Simulation summary

* ZnCdPdHf in Pmmm, no. 47: PET-MAD-S 1.6 (machine-learned potential) volume per atom 17.5 Å³/atom